Compound  Symmetry  Case  Theory  Remark  E$_f$ [eV]
trigonal TaNbCN  P3m1  N$_{\mathrm{i}}$ (q = 0), 36-atom cell, from the pure elements  DFT (PBE)  doubtful: it includes the strain energy of another functional's geometry  2.2